Simulation summary

## Y4ZnC2Bi (P-6m2), (11-20) surface, 7.2 Å film
DFT-r2SCAN results
surface energy: 0.88 J/m2

## K5LiSb2 (R-3m), (11-20)-oriented surface, 11.9 Å film
DFT-r2SCAN results
surface energy: 0.29 J/m2

## SrTiNiAs2 (I-4m2), (100)-oriented surface, 5.9 Å film
DFT-r2SCAN results
surface energy: 1.34 J/m2

## LiAuS2 (C2/m), (110) surface, 12.6 Å film
DFT-r2SCAN results
surface energy: 0.92 J/m2

## TiW2Mn (F-43m), (110) surface, 4.3 Å film
DFT-HSE06 results
remark: doubtful: it includes the strain energy of another functional's geometry
surface energy: 3.03 J/m2

## Na2InGaSe4 (I-4), (100) surface, 13.4 Å film
r2SCAN+D3(BJ)-ATM+SOC results
remark: doubtful: it includes the strain energy of another functional's geometry
surface energy: 0.53 J/m2

## Cu4ZrS4 (I-42m), (001)-oriented surface, 10.7 Å film
MACE-MPA-0 (machine-learned potential) results
surface energy: 0.30 J/m2

## Nb3Rh (Fm-3m), (110) surface, 4.5 Å film
DFT-HSE06 results
remark: doubtful: it includes the strain energy of another functional's geometry
surface energy: 2.31 J/m2

## Nb2W2Mo3 (C2/m), (100)-oriented surface, 5.0 Å film
vdW-DF-cx results
remark: doubtful: it includes the strain energy of another functional's geometry
surface energy: 3.61 J/m2

## Y6MnAs2 (P-62m), (10-10)-oriented surface, 6.7 Å film
MACE-MPA-0 (machine-learned potential) results
surface energy: 0.75 J/m2

## LaZrSi (P4/nmm), (100) surface, 6.4 Å film
DFT-r2SCAN results
surface energy: 1.36 J/m2

## Ba3Sr2In4 (P-3m1), (10-11)-oriented surface, 4.6 Å film
DFT-r2SCAN results
surface energy: 0.48 J/m2

## GaTaO4 (Pna21), (010)-oriented surface, 9.3 Å film
PET-MAD-S 1.6 (machine-learned potential) results
surface energy: 1.78 J/m2

## WCo2Ni (I4/mmm), (100) surface, 7.2 Å film
DFT-PBEsol results
surface energy: 3.44 J/m2

## Zr2Ti3N5 (Immm), (010)-oriented surface, 6.6 Å film
DFT (LDA) results
remark: doubtful: it includes the strain energy of another functional's geometry
surface energy: 1.77 J/m2

## Hf3Pd2NiGaAl2 (Amm2), (010) surface, 18.2 Å film
mBEEF results
remark: doubtful: it includes the strain energy of another functional's geometry
surface energy: 2.06 J/m2

## LaSc5Rh4 (P4/mmm), (101)-oriented surface, 12.6 Å film
rMS-RPBEl results
remark: doubtful: it includes the strain energy of another functional's geometry
surface energy: 1.72 J/m2

## Pd5Te (C2/m), (110)-oriented surface, 9.2 Å film
optB86b-vdW results
remark: doubtful: it includes the strain energy of another functional's geometry
surface energy: 1.31 J/m2

## Ca2PtAu (Amm2), (010) surface, 3.9 Å film
MS-PBEl results
remark: doubtful: it includes the strain energy of another functional's geometry
surface energy: 0.80 J/m2

## InAlS2 (C2), (100)-oriented surface, 10.0 Å film
DFT-r2SCAN results
surface energy: 0.11 J/m2

## HfAu2Al (P63/mmc), (10-10)-oriented surface, 3.8 Å film
DFT-r2SCAN results
surface energy: 1.81 J/m2

## NbPd7 (I4/mmm), (100) surface, 9.8 Å film
DFT-r2SCAN results
surface energy: 1.94 J/m2

## MgAu2AgAl2 (P-3m1), (10-10)-oriented surface, 11.6 Å film
DFT (LDA) results
remark: doubtful: it includes the strain energy of another functional's geometry
surface energy: 1.42 J/m2

## Cs2NiH4 (I4/mmm), (100)-oriented surface, 6.1 Å film
MS0 results
remark: doubtful: it includes the strain energy of another functional's geometry
surface energy: 0.19 J/m2

## W5Ir4Ni (P4/mmm), (110)-oriented surface, 7.7 Å film
DFT (LDA) results
remark: doubtful: it includes the strain energy of another functional's geometry
surface energy: 3.77 J/m2

## W8Mo (I4/mmm), (110)-oriented surface, 6.7 Å film
DFT-HSE06 results
remark: doubtful: it includes the strain energy of another functional's geometry
surface energy: 3.88 J/m2

## Ti2Rh6B (Fm-3m), (111)-oriented surface, 13.5 Å film
PET-OMat-S (machine-learned potential) results
surface energy: 2.07 J/m2

## BaCaTe4 (P4/nbm), (100)-oriented surface, 3.4 Å film
DFT-r2SCAN results
surface energy: 0.49 J/m2

## Nb6WRh (I4/mmm), (100)-oriented surface, 6.8 Å film
DFT-PBEsol results
surface energy: 2.63 J/m2

## Mo2C (Pnnm), (001)-oriented surface, 10.5 Å film
r2SCAN+D3(BJ)-ATM results
surface energy: 3.50 J/m2

## GaAl2P2Sb (Cm), (010)-oriented surface, 8.0 Å film
r2SCAN+SOC results
surface energy: 0.76 J/m2

## La5Ga2 (C2/c), (001) surface, 8.7 Å film
DFT-r2SCAN results
remark: doubtful: it includes the strain energy of another functional's geometry
surface energy: 0.83 J/m2